[r²SCAN on r²SCAN+rVV10 geometries] hydroxyl-covered monoclinic HfO2(-111) with OH densities of 2.3 nm⁻² (terminal) and 2.3 nm⁻² (bridging), O atom (in C9H21HfO3; bonded to C and Hf) of the adsorbed product of the step O-H* + Hf(OiPr)4 → O-Hf(OiPr)3* + iPrOH, 0.76 nm⁻² coverage (remark: the product may have lower forms): ground-state Bader charge of O = -1.24 e, QTAIM charge of O in the presence of the core hole, including the hole's charge = -0.72 e, change in adsorbate Bader electron population from the ground state to the core-hole state (overestimates electron transfer) = 0.21
[r2SCAN] α-quartz SiO2 in P3221, Hf on Si's site next to a vacancy of Si, charge 0: Bader charge of one O atom 1.1 Å from the defect center = -0.14 e, Bader charge of one O atom 1.6 Å from the defect center = -0.77 e, Bader charge of one O atom 1.8 Å from the defect center = -0.73 e, Bader charge of one O atom 1.9 Å from the defect center = -1.48 e, Bader charge of one O atom 2.9 Å from the defect center = -1.49 e, mean Bader charge on 2 O atoms at 3.1 Å from the defect centre = -1.42 e